bare monoclinic HfO2(-111), surface Hf atom (bonded to 6 O, and to Cl of the adsorbate; 1.3 Å below the adsorbate-free surface's top heavy atom; one of 3 alike) beside reacted SOCl2 (split into ClOS (on Hf and O) and Cl (on Hf)), coverage 0.76 per nm²
functional: PBEsol ΔSCF on r²SCAN+rVV10 geometries
remark: its lab check passed, but had no case like this; other products may be lower; less sure for a transition metal in a compound
core-level Hf 4f7/2 binding-energy shift (relative to the substrate's own line): 0.11 eV